DFT results

## tetragonal BaTiO3(001) thin film (space group P4mm) with platinum (001) top and bottom electrodes shorted together, 9 cation planes thick, ending in BaO, fcc Pt strained to fit the film, abrupt single-domain model
LDA on r²SCAN+rVV10 geometries results
remark: the same calculation in r2SCAN+rVV10 missed its lab check; the film is so thin that its interfaces distort its middle; includes any change in the interface's bonding
change in electron Schottky barrier height on polarization reversal (P away from minus toward the electrode): -0.18 eV

## polar Pca2_1 Hf0.5Zr0.5O2(001) slab between the (110) faces of two molybdenum electrodes shorted together, 8 cation planes thick, ordered alloy, bcc Mo strained to fit the film, abrupt single-domain model, polarization counted from cubic fluorite, with Y in place of all the outermost cations and 1/2 O removed for each outermost cation at its top interface, at the top electrode
PBEsol on r²SCAN+rVV10 geometries results
remark: the same calculation in r2SCAN+rVV10 missed its lab check; includes any change in the interface's bonding
change in electron Schottky barrier height on polarization reversal (P away from minus toward the electrode): 1.98 eV

## polar Pca2_1 Hf0.5Zr0.5O2(001) slab between the (110) faces of two tungsten electrodes shorted together, single-domain ordered alloy film of 8 cation planes at a biaxial strain of +2%, atomically sharp contacts to bcc tungsten strained to match it, polarization with respect to the cubic fluorite phase
PBEsol with a finer k-mesh on r²SCAN+rVV10 geometries results
remark: the same calculation in r2SCAN+rVV10 missed its lab check; includes any change in the interface's bonding
change in electron Schottky barrier height on polarization reversal (P away from minus toward the electrode): -0.32 eV

## a shorted capacitor of wurtzite AlN (0001) between CoAl(110) electrodes, 8 cation planes thick, CsCl-type CoAl strained to fit the film, abrupt single-domain model
r²SCAN+rVV10 results
remark: this method missed its lab check; includes any change in the interface's bonding
change in electron Schottky barrier height on polarization reversal (P away from minus toward the electrode): -0.55 eV
ferroelectric modulation of the electron barrier height after scaling to a thick film (polarisation away from minus towards the electrode): -0.54 eV
effective interfacial screening length: -0.018 Å

## wurtzite-type Al0.67Sc0.33N(0001) capacitor with V-terminated VN(111) electrodes at zero bias, 8 cation layers, ordered alloy whose minority cations form zigzag chains, rocksalt VN pseudomorphic to the film, single ferroelectric domain, abrupt junctions
LDA on r²SCAN+rVV10 geometries results
remark: the same calculation in r2SCAN+rVV10 missed its lab check; an electrode reconstructed; includes any change in the interface's bonding
change in electron Schottky barrier height on polarization reversal (P away from minus toward the electrode): -0.67 eV

## shorted MIM structure with iridium-terminated IrAl(001) plates and a (001)-oriented P4mm BaTiO3 insulator, 16 cation planes thick, ending in TiO2 below and BaO above, CsCl-type IrAl strained to fit the film, abrupt single-domain model, at the bottom electrode
RPBE on r²SCAN+rVV10 geometries results
remark: the same calculation in r2SCAN+rVV10 missed its lab check; the electrode is strained by up to 6.2%; a band edge may be pinned at the Fermi level; carriers spilled into the film in r2SCAN+rVV10, so barriers and fields reflect a pinned band edge, not the interface; includes any change in the interface's bonding
change in electron Schottky barrier height on polarization reversal (P away from minus toward the electrode): 0.41 eV

## a shorted capacitor of tetragonal (P4mm) KNbO3 (001) between Rh-ended RhAl(001) electrodes, 17 cation planes thick, ending in NbO2, CsCl-type RhAl strained to fit the film, abrupt single-domain model
TASK on r²SCAN+rVV10 geometries results
remark: the same calculation in r2SCAN+rVV10 missed its lab check; the electrode is strained by up to 5.6%; sensitive to the k-mesh; carriers spilled into the film in r2SCAN+rVV10, so barriers and fields reflect a pinned band edge, not the interface; includes any change in the interface's bonding
change in electron Schottky barrier height on polarization reversal (P away from minus toward the electrode): 0.41 eV

## wurtzite-phase Al0.67Sc0.33N(0001) layer between two aluminum (111) contacts held at the same potential, 8 cation planes thick, ordered alloy with zigzag chains of the rarer cation, fcc Al strained to fit the film, abrupt single-domain model, with 1 N removed and 1 O added for each outermost cation at its top interface, at the bottom electrode
PBEsol with a finer k-mesh on r²SCAN+rVV10 geometries results
remark: the same calculation in r2SCAN+rVV10 missed its lab check; an electrode reconstructed; carriers spilled into the film in r2SCAN+rVV10, so barriers and fields reflect a pinned band edge, not the interface; includes any change in the interface's bonding
change in electron Schottky barrier height on polarization reversal (P away from minus toward the electrode): -0.37 eV